Formula & Space group & System & Theory & Remark & Result \\
\hline
3-layer stack of WSi2N4 in AbBcBbA BcCaCcB CbBaBbC stacking & - & stacking notation starts at the bottom, capitals mark anions & r2SCAN+rVV10 & not checked against measurements & change in average atomic-site electrostatic potential from layer 1 to layer 2 (numbered from the bottom up) 136.5 mV; interlayer charge transfer (electrons moving from layer 1 up to layer 2) -2.69 ×10¹² cm⁻²; change in average atomic-site electrostatic potential from layer 2 to layer 3 (numbered from the bottom up) -1.9 mV; interlayer charge transfer (electrons moving from layer 2 up to layer 3) 0.00 ×10¹² cm⁻² \\
Cu_i in amorphous TiSi & - & largest interstitial voids as initial sites, relaxed, arithmetic mean over sites & r2SCAN meta-GGA & a learned potential made the glass & Bader partial charge of copper at rest, not at the saddle point -0.71 e; volume assigned to copper at rest by Bader partitioning of the charge density 14.1 Å^3; Cu magmom, relaxed site 0.0 μ_B; shortest Cu–X distance (X = any atom), relaxed geometry 2.25 Å \\
3-atom Ir cluster on hydroxylated α-Al$_{2}$O$_{3}$(0001), with 15.3 bridging OH per nm² & - & unreacted adsorbed state & r2SCAN+rVV10 & this method missed its lab check; the flat form isn't level & energy of the heaped or upright form less the flat-lying form -0.76 eV \\
gas-phase fragmentation [CHClBrI]⁺ (rearranged structure) → I⁺ + CHClBr & - & - & ωB97M-V//ωB97X-D3(BJ) & not checked against measurements & energy of dissociation at 0 K 2.60 eV \\
dehydrated a-SiO$_{2}$ (strained, exposed Si sites, 1.4 free OH nm⁻²) & - & O atom (in C2F3O2; bonded to C) of reacted CF3COOH (split into C2F3O2 (on Si) and H (on O)), surface coverage 0.69 nm⁻² & PBEsol ΔSCF on r2SCAN+rVV10 geometries & its lab check passed, but had no case like this; one small patch, and a learned potential made the glass; the surface is metastable, as it has a lower form; other products may be lower & O 1s core ionization energy (relative to the vacuum level of the surface with no adsorbate, calibrated using one experimental peak) 538.81 eV; ΔBE(O 1s) vs. the substrate peak 0.63 eV \\
Si(111), with one H on each top Si atom & - & etch step (*Si)SiH(OH)2 → *SiH + Si(OH)2(g) (Si(OH)2 leaving), 1.15 nm² cell & r2SCAN+rVV10 & this method missed its lab check on desorption & overall reaction energy to the desorbed products 1.78 eV; energy to desorb the gaseous product 0.20 eV \\
the reaction Al(CH3)3* + RhCl3* → Al(CH3)3Cl* + RhCl2* on Rh(111) & - & - & harmonic transition-state theory on optB88-vdW//rev-vdW-DF2 & the same calculation in rev-vdW-DF2 missed its lab check on barriers; close to its periodic image, so may depend on the cell's size; only an estimate, as no saddle converged; further bonds break past the saddle & log10 of the forward rate coefficient in s⁻¹ per surface site at 200 °C, for unit coverages of the reactants 3.6; log10 of the forward rate coefficient in s⁻¹ per surface site at 300 °C, for unit coverages of the reactants 5.4; log10 of the forward rate coefficient in s⁻¹ per surface site at 400 °C, for unit coverages of the reactants 6.3 \\
an O vacancy with added 2 H near the interface of amorphous HfO2 on amorphous InGa3Zn2O8 & - & 1.4 Å into the amorphous InGa3Zn2O8 from interface 1 & HISS & one site in one model; one charge is only metastable; the passivant doesn't stay bonded at the defect; includes a wider rearrangement of the stack; the same calculation in HSE06 missed its lab check & (+4/+3) charge transition level above the a-InGa$_{3}$Zn$_{2}$O$_{8}$ VBM 5.88 eV; (+2/+1) charge transition level above the a-InGa$_{3}$Zn$_{2}$O$_{8}$ VBM 6.61 eV \\
polar orthorhombic (Pca21) HfO2 with Zn on 9.38% of the cation sites and compensating vacancies on 4.69% of the O sites & - & stress-free, one quasi-random Hf29Zn3O61 cell, single domain, axis 1 the long one and 3 along the polarization as counted from fluorite & HSE06 hybrid DFT & not checked against measurements & piezoelectric strain coefficient d$_{33}$ -1.4 pm/V; piezoelectric strain coefficient d$_{31}$ -0.1 pm/V; piezoelectric strain coefficient d$_{32}$ -1.7 pm/V; piezoelectric strain coefficient d$_{15}$ 1.6 pm/V; piezoelectric strain coefficient d$_{24}$ 11.1 pm/V; d$_{33,f}$ with in-plane substrate clamping, along c -1.98 pm/V \\
gas-phase oxidative addition Ru(cymene) + SiH2Cl2 → RuH(SiHCl2)(cymene) & - & cymene: p-cymene & ωB97X-D3(BJ) & - & product Si-H distance for the bond that was broken 2.25 Å; MBO(Si···H) for the cleaved bond in the product 0.17; r(Ru–Si) for the bond formed in the product 2.22 Å; MBO(Ru–Si) for the new bond in the product 0.99; r(Ru–H) for the bond formed in the product 1.61 Å; MBO(Ru–H) for the new bond in the product 0.76 \\
BN & P63/mmc & cleavage on the (10-10) plane, layered hexagonal structure, cut between atomic planes 1.44 Å apart, with B and N outermost on both sides & r2SCAN+rVV10 & - & traction at a rigid opening displacement of 1.4 Å 38.8 GPa; traction at a rigid opening displacement of 1.9 Å 16.9 GPa; traction at a rigid opening displacement of 2.6 Å 5.28 GPa; traction at a rigid opening displacement of 3.6 Å 0.97 GPa \\
bixbyite indium sesquioxide & - & v$_{In}$, In site in a shell of 6 O, mean radius 2.19 Å, charge states 0 and -1 with net moments of 1 μB and 0 μB respectively & r2SCAN meta-GGA & one charge is never the lowest (negative U); a lower electronic state was found; such barriers missed their lab check, and real ones can be far lower & ΔE$_{b}$ for electron capture, q = 0 (classical, from potential energy curves along the configuration coordinate) 0.17 eV; Marcus barrier for electron capture in charge state 0 0.12 eV \\
amorphous HfO2 with 6.7 OH per nm² & - & reaction C3H9Si* + H2 → C3H10Si + H* at a full inhibitor layer of (dimethylamino)trimethylsilane (bound by SiMe3(NMe2) + H* → SiC3H9* + C2H7N; 2.5 per nm²), 1.19 nm² cell, gas at 10 Pa & transition-state theory on ωB97M-V//r2SCAN+rVV10 & r2SCAN+rVV10 missed its lab check on layers' densities and losses; one patch of a glass that a learned potential made; with estimated vibrations & log10 of the rate constant from the adsorbed state in s⁻¹ at 250 °C -13.6 \\
amorphous In-Zn oxide (In:Zn = 2:1) & - & O atom (neighbours In at 2.10 Å (which has 6 O), Zn at 2.11 Å (5 O), In at 2.12 Å (6 O), In at 2.23 Å (4 O); 2.9 Å from the defect) at an O vacancy (charge +1; the missing O was bonded to 2 In and 1 Zn; nearest metals Zn at 2.0 Å, In at 2.0 Å, In at 2.0 Å, In at 3.6 Å and Zn at 3.6 Å) & LAK on r2SCAN geometries & a learned potential made the glass; the structure isn't a minimum in HSE06; it may ionize in a larger cell; this form is never the stable one in HSE06 & s contribution to the local spin moment in the PAW sphere 0.008 electrons; p contribution to the atom's net spin in its projector augmented-wave (PAW) sphere 0.070 electrons \\
Si dangling bond backed by two O and one Si near the SiO$_{2}$/Si(001) interface (model 2) & - & 0.9 Å into the amorphous SiO2 from interface 1, total charge 0, reaction: Si-H + HCl → Si-Cl + H2 & HSE06 hybrid DFT & one path at one site in one model; not checked against measurements & energy of the reaction's starting structure, taking the isolated uncharged passivated site plus HCl in vacuum as zero 0.11 eV; TS energy vs. isolated neutral passivated site + HCl(g) 1.65 eV; product-state energy referenced to the isolated neutral passivated defect and gaseous HCl 0.22 eV; reaction energy from isolated reactants to isolated products -0.54 eV \\
the gas-phase reaction Zr(CH3)2Cp2 → Zr(CH2)Cp2 + CH4 & - & - & transition-state theory on ωB97M-V//PBE0-D3(BJ) with Lindemann falloff & this method missed its lab check on main-group rates & lg(k/s⁻¹) at 300 °C in 100 Pa of N$_{2}$ -3.5 \\
wz-AlN:B (25 at.% of cations) with B in unbroken [0001] columns & - & single-domain configuration, supercell of Al$_{36}$B$_{12}$N$_{48}$, σ$_{ij}$ = 0 for all components & DFT (PBEsol) & not checked against measurements & piezoelectric stress coefficient e$_{33}$ 1.46 C/m²; piezoelectric stress coefficient e$_{31}$ -0.55 C/m²; piezoelectric stress coefficient e$_{15}$ -0.21 C/m²; substrate-clamped piezoelectric coefficient (e$_{31}$,f) -1.06 C/m² \\
isolated P⁰–Lu⁰ atom pair & - & ΔE = E$_{pair}$ − ΣE_atom, lowest electronic state identified & scalar-relativistic ωB97M-V & not checked against measurements & interaction energy at a separation of 0.6 Å 818.2 eV; interaction energy at a separation of 0.7 Å 480.1 eV; interaction energy at a separation of 0.8 Å 297.8 eV; interaction energy at a separation of 0.9 Å 189.0 eV; interaction energy at a separation of 1 Å 120.2 eV; interaction energy at a separation of 1.1 Å 76.24 eV \\
the gas-phase dissociation RhH(PF3)3 → RhH(PF3)2 + PF3 & - & - & PBE0-D3(BJ)//ωB97X-D3(BJ) & not checked against measurements & BDE(0 K) 1.79 eV \\
reaction Al(CH3CH(CH2)CH3)(Cp)* → Al(Cp)* + CH3CH(CH2)CH3* on Al-terminated Al3Ta(110) & - & - & harmonic transition-state theory on r2SCAN+rVV10//rev-vdW-DF2 & the same calculation in rev-vdW-DF2 missed its lab check on barriers; an earlier saddle may be higher & log10 of the forward rate coefficient in s⁻¹ at 200 °C 7.9; log10 of the forward rate coefficient in s⁻¹ at 300 °C 8.8; log10 of the forward rate coefficient in s⁻¹ at 400 °C 9.5; log10(k$_{rev}$/s⁻¹) at 300 °C, per site at unit coverages 10.7 \\
gas-phase ion-pair formation e⁻ + EtCp → C7H8⁺ (SMILES CCC1=CC=C[C]1) + H⁻ + e⁻ & - & parent molecule: ethylcyclopentadienyl radical & PBE0-D3(BJ)//ωB97X-D3(BJ) & not checked against measurements; a ground state's spin is unsure & thermochemical onset at 0 K 12.12 eV \\
amorphous InGaZnO$_{4}$ surface with an OH density of 6.9 nm⁻² & - & reaction O-H* + WF6 → O-WF5* + HF (first ligand exchange), 1.16 nm² supercell & r2SCAN+rVV10 & one patch of a glass that a learned potential made; other bonds change too & d_W-O (new bond, final state) 1.78 Å \\
Si-O bond-breaking step in PSG wet etching by aqueous HF$_{2}$⁻ (cluster model SiF$_{3}$-OPO(OH)$_{2}$) & - & associative attack at 1 molar etchant, with 3 more water molecules included explicitly & r2SCAN-D4/SMD//B3LYP-D4 & this method missed its lab check & Gibbs free energy of association of the separated reactants into the reactant complex at 25 °C -31.3 kJ/mol; G$_{rel}$ of the Si–O bond-forming, H-transfer transition state TS1 (25 °C, zero at separated reactants) -21.8 kJ/mol; G(first intermediate, adduct) − G(separated reactants) at 25 °C -52.3 kJ/mol; Gibbs free energy of TS2 (2 H transfers) relative to the separated reactants at 25 °C -47.5 kJ/mol; ΔG(separated reactants → adduct Int2) at 25 °C -58.5 kJ/mol; Gibbs free energy of the third transition state (Si–F bond formation with 3 H transfers) relative to the separated reactants at 25 °C -47.3 kJ/mol \\
ordered Si$_{0.5}$Ge$_{0.5}$ & F$\bar{4}$3m & recoil event initiated on the silicon sublattice, 11.9 eV PKA bonded to 4 Ge, 144-atom supercell, 0 K, recoil along [-1 1 0.2], 43° from the direction to a bonded neighbor, impact parameter 0.5 Å relative to the Si atom 3.9 Å ahead, single trajectory & r2SCAN molecular dynamics & - & ΔE$_{pot}$ at 3.75 fs (relative to the pristine crystal) 0.68 eV; ΔE$_{pot}$ at 5.03 fs (relative to the pristine crystal) 1.17 eV; ΔE$_{pot}$ at 7.69 fs (relative to the pristine crystal) 2.45 eV; ΔE$_{pot}$ at 12.07 fs (relative to the pristine crystal) 4.23 eV; ΔE$_{pot}$ at 16.92 fs (relative to the pristine crystal) 4.35 eV; ΔE$_{pot}$ at 25.26 fs (relative to the pristine crystal) 4.41 eV \\